Computed values

Calculations on the ThRh₃ (100) [Pm-3m]/TlCl (110) [Pm-3m] interface with r²SCAN+rVV10 (remark: this method failed a lab check: work of separation) yield a work of separation W_sep of 1.17 J m-2.

Calculations on TaN (100)/1L-ZrS₂ with r²SCAN+rVV10 (remark: the sheet didn't stay whole) yield an unrelaxed work of separation W_sep of 2.15 J m-2, a monolayer–substrate separation of 2.49 Å, a work function Φ of the contact of 3.13 eV and a change in vacuum level upon adsorption of the 2D material of 2.06 eV.

Calculations on Im-3m Li(110) on Pnnm PtGe2(010), fit 4 with r²SCAN+rVV10 yield a work of separation W_sep of 2.19 J m-2, a shortest nearest-neighbour distance across the interface of 2.46 Å and a ΔΦ (film relative to the substrate) of -1.46 eV.

Calculations on the Tm₂O₃ (110) [Ia-3]/InSe (0001) [R3m] heterojunction with r²SCAN+rVV10 with HSE06 band edges (remark: 4f levels left out) yield a valence-band offset (film minus the substrate) of -0.659 eV and a conduction-band offset (film minus the substrate) of 3.86 eV.

Calculations on CaMg₂N₂ (0001) [P-3m1] with a PdTe₂ (0001) [P-3m1] overlayer with r²SCAN+rVV10 with HSE06 band edges (remark: this method failed a lab check: a barrier's change between two metals on one substrate) yield a Schottky barrier to the conduction band of 2.80 eV and a Schottky barrier to the valence band of 0.507 eV.

With r²SCAN+rVV10, we obtain for the LaMg₂ (111) [Fd-3m]/Cu (111) [Fm-3m] interface, coincidence cell 3 a work of separation W_sep of 2.49 J m-2, a shortest nearest-neighbour distance across the interface of 2.56 Å and a ΔΦ (film relative to the substrate) of -1.76 eV.

With r²SCAN+rVV10, we obtain for the NiGe (001) [Pnma]/Nb₃Au (100) [Pm-3n] interface a work of separation W_sep of 3.86 J m-2, a shortest nearest-neighbour distance across the interface of 2.52 Å and a ΔΦ (film relative to the substrate) of 0.712 eV.

With r²SCAN+rVV10 with HSE06 band edges, we obtain for Bi₂Se₃ (0001) [R-3m] with a Ti₂InN (0001) [P6₃/mmc] overlayer (remark: this method failed a lab check: a barrier's change between two metals on one substrate) a Schottky barrier to the valence band of -0.146 eV.